First-principles data

crystal; space group; system; experimental value; functional; remark; result
Rh5Cu; P4/mmm; -; -; WC; -; computed band gap 0.00 eV
TaIrNi; Imm2; -; -; r2SCAN; -; "electronic density of states near the Fermi level (within about 0.2 eV) 0.533 states/eV per atom; Fermi velocity averaged over the Fermi surface 3.417 10⁵ m/s; Drude plasma energy ħω_p averaged over directions 3.819 eV; direction-averaged ρλ 15.24 10⁻¹⁶ Ω m²"
AuIrSe2; R-3m; -; -; LDA; -; V/N 21.7 Å³ per atom
La2CoSi; R3m; -; -; PBEsol; -; formation enthalpy -0.48 eV atom⁻¹
Mg2HfTiO6; R3; -; -; r2SCAN; -; formation enthalpy -3.32 eV atom⁻¹
BaIBr; Pnma; -; -; r2SCAN+D3(BJ); -; "average electronic part of the relative permittivity 3.788; directionally averaged long-wavelength refractive index 1.946"
Ga5Al3Sb4As4; Amm2; ε = +3% along [100], all other strain components zero; -; PBEsol; without LO-TO splitting; highest optical phonon frequency at Γ 327 cm^-1
PdAgSn4; P4/mmm; -; -; PBEsol; -; "basal-plane resistivity due to electron-phonon scattering at room temperature 17.52 μΩ cm; ρc (phonon-limited, 300 K) 14.05 μΩ cm; electron-phonon interaction constant lambda 0.577; mean free path of electrons at room temperature 7.671 nm"
AlLuO3; P-6m2; -; AlLuO3 (Pnma): refractive index = 1.94 (298 K, Ce-activated); HSE06+BSE; doubtful; "exciton binding energy (lowest direct state) 0.849 eV; index of refraction n at a wavelength of 589 nm accounting for electron-hole attraction 1.893"
ZrAuCd2; P4/mmm; -; -; PET-OMat-S (machine-learned potential); -; formation enthalpy -0.22 eV atom⁻¹
MgSnF6; Fm-3m; -; -; MS0; -; formation enthalpy -2.94 eV atom⁻¹
YNiGe2; R-3m; -; -; HSE06; -; "electronic density of states near the Fermi level (within about 0.2 eV) 0.240 states/eV per atom; Fermi velocity averaged over the Fermi surface 7.549 10⁵ m/s"
Ta2O5; C2/m; -; Ta2O5 (phase not stated): density = 8.2 g/cm³ (given as specific gravity); rVV10; -; "calculated density 7.349 g/cm3; mean NN distance 1.931 Å; a-axis lattice constant 13.18 Å; b-axis lattice constant 3.873 Å; c-axis length 3.911 Å; conventional unit-cell parameter β 90.27 degrees"
KLi2F3; Immm; -; -; PET-MAD-S 1.6+D3(BJ) (machine-learned potential); -; bulk modulus B0 56 GPa
MgZn3S4; P-4m2; -; -; PET-MAD-S 1.6 (machine-learned potential); -; "isotropic average of the lattice thermal conductivity tensor at room temperature 19.19 W/m-K; basal-plane (⊥ c) lattice thermal conductivity at room temperature 20.74 W/m-K; lattice thermal conductivity κL along c at room temperature 16.10 W/m-K; mean κ_lat of the monoisotopic crystal at room temperature 20.18 W/m-K"
Ag2Ga2SSe3; R3m; in the unit cell of In2Ga2SSe3; -; r2SCAN+D3(BJ); -; electronic density of states near the Fermi level (within about 0.2 eV) 0.712 states/eV per atom
InGa2; I41/amd; -; -; PET-OMat-S (machine-learned potential); doubtful; V/N 22.4 Å³ per atom
Si2GeO6; Cm; -; -; PBEsol; -; V/N 8.7 Å³ per atom
Mg2Cl3Br; Pmm2; -; -; HSE06+D3(BJ); -; bulk modulus B0 18 GPa
TiWTaC3; P3m1; -; -; PBEsol; -; computed band gap 0.00 eV
hexagonal LiO; P63/mmc; +4.5% [0001]/[11-20] shear strain; -; r2SCAN+D3(BJ)-ATM; -; "lowest zone-centre optic mode frequency (negative when imaginary) 138.1 cm^-1; average electronic part of the relative permittivity 2.892; directionally averaged long-wavelength refractive index 1.700"
KNaMgSiS4; I222; -; -; r2SCAN+D3(BJ)-ATM; -; "orientationally averaged effective hole mass (harmonic average) 1.201 m₀; highest Γ-point phonon frequency of the simulation cell 520.9 cm^-1"
Rb2InBiI6; R-3; -; -; PET-MAD-S 1.6+D3(BJ) (machine-learned potential); without LO-TO splitting; highest optical phonon frequency at Γ 117 cm^-1
Y3AlGeO8; Cm; -; -; r2SCAN; -; electron band mass 0.50 m₀